monoclinic BaIn$_{2}$O$_{4}$ (space group P2$_{1}$/m), N-on-O substitution, Wyckoff 2e, fractional coordinates (0.15, 0.25, 0.07), defect formation energy minimized over allowed chemical potentials; r2SCAN with HSE06 band edges (remark: further charges may be stable); formation energy with Fermi level in mid gap 2.92 eV
NaGaO2 (space group Pna21), Na on Ga's site, in the growth that favours it most; r2SCAN with HSE06 band edges; formation energy with Fermi level in mid gap 2.55 eV
tetragonal Al$_{2}$SbAs (space group I$\bar{4}$2d), missing As atom, in the growth environment that most promotes this defect; r2SCAN+rVV10 with HSE06 band edges; formation energy with Fermi level in mid gap 2.73 eV
cubic indium nitride, interstitial In, atomic chemical potentials pinned by the products of host decomposition; r2SCAN with HSE06 band edges (remark: further charges may be stable); formation energy with Fermi level in mid gap 1.94 eV
monoclinic Y(CN$_{2}$)F (space group P2$_{1}$/m), missing F atom, atomic chemical potentials pinned by the products of host decomposition; r2SCAN with HSE06 band edges; formation energy with Fermi level in mid gap 0.17 eV
CuAlBr4 (space group P-42c), Se on Br's site, in equilibrium with the phases into which the crystal would decompose; r2SCAN+rVV10 with HSE06 band edges (remark: further charges may be stable); formation energy with Fermi level in mid gap 0.94 eV
triclinic Ag$_{6}$Mo$_{10}$O$_{33}$ (space group P$\bar{1}$), Sr-on-Ag substitution, Wyckoff 2i, x = 0.16, y = 0.48, z = 0.21, at equilibrium with the decomposition phases; r2SCAN with HSE06 band edges (remark: further charges may be stable); formation energy with Fermi level in mid gap 0.06 eV
trigonal barium metatantalate (BaTa$_{2}$O$_{6}$) (space group P$\bar{3}$1m), C-on-O substitution, in the growth environment that most promotes this defect; r2SCAN with HSE06 band edges (remark: further charges may be stable); formation energy with Fermi level in mid gap 4.72 eV
klebelsbergite (Sb$_{4}$O$_{4}$(SO$_{4}$)(OH)$_{2}$), N-on-O substitution, Wyckoff position 4a at (0.12, 0.49, 0.59), chemical potentials set by the host's decomposition phases; r2SCAN with HSE06 band edges (remark: further charges may be stable); formation energy with Fermi level in mid gap 2.35 eV
diamond-cubic germanium, substitutional Si, in the growth environment that most promotes this defect; r2SCAN with HSE06 band edges; formation energy with Fermi level in mid gap 0.06 eV
rhombohedral K$_{2}$Cd(SeO$_{3}$)$_{2}$ (space group R$\bar{3}$m), interstitial Cd, in the growth environment that most promotes this defect; r2SCAN with HSE06 band edges (remark: further charges may be stable); formation energy with Fermi level in mid gap 3.90 eV
Sr2Hf3O8 (space group C2/m), Hf on Sr's site, in the growth that favours it most; r2SCAN with HSE06 band edges (remark: further charges may be stable); formation energy with Fermi level in mid gap -1.54 eV